First-principles data

compound  symmetry  method  result
Cd1 F6 Ni1 Tl2  Fm-3m  r2SCAN+U  minimum Ni–F interatomic distance 2.02 angstrom; minimum Cd–F interatomic distance 2.22 angstrom; minimum Tl–F interatomic distance 3.00 angstrom
Y2Cd3Pb3  Pmmm  r2SCAN  minimum Cd–Cd interatomic distance 3.14 angstrom; minimum Y–Pb interatomic distance 3.22 angstrom; minimum Cd–Pb interatomic distance 3.27 angstrom
Cl3 F1 V2  C2/m  r2SCAN+U+rVV10  minimum V–F interatomic distance 2.08 angstrom; minimum V–Cl interatomic distance 2.46 angstrom
Cl2 F1 Fe1 K1  P4/mmm  r2SCAN+U  minimum Fe–F interatomic distance 1.98 angstrom; minimum Fe–Cl interatomic distance 2.55 angstrom; minimum K–Cl interatomic distance 3.23 angstrom
Gd1 H8 N4 Rb1  C2/c  r2SCAN  minimum N–H interatomic distance 1.02 angstrom; minimum Gd–N interatomic distance 2.39 angstrom; minimum Rb–N interatomic distance 3.05 angstrom
Au1 Mg1 O2  P-1  r2SCAN  minimum Au–O interatomic distance 2.01 angstrom; minimum Mg–O interatomic distance 2.04 angstrom
Ba3Cr2O7  P-1  r2SCAN+U  minimum Cr–O interatomic distance 1.84 angstrom; minimum Ba–O interatomic distance 2.66 angstrom
Be1 S3 Sc1 Tl1  Cmcm  r2SCAN  minimum Be–S interatomic distance 2.09 angstrom; minimum Sc–S interatomic distance 2.57 angstrom; minimum Tl–S interatomic distance 3.23 angstrom
Rb2FeO4  Pnma  r2SCAN+U  minimum Fe–O interatomic distance 1.64 angstrom; minimum Rb–O interatomic distance 2.84 angstrom
Ni1 Pd3 Sn4 Sr2  P-4m2  r2SCAN  minimum Ni–Sn interatomic distance 2.61 angstrom; minimum Pd–Sn interatomic distance 2.61 angstrom; minimum Sr–Ni interatomic distance 3.49 angstrom
C4H12AlN  P21/c  r2SCAN+rVV10  minimum H–C interatomic distance 1.09 angstrom; minimum N–C interatomic distance 1.49 angstrom; minimum H–Al interatomic distance 1.59 angstrom
Sr2CaCu3O6  P4/mmm  r2SCAN  minimum Cu–O interatomic distance 1.78 angstrom; minimum Ca–O interatomic distance 2.44 angstrom; minimum Sr–O interatomic distance 2.66 angstrom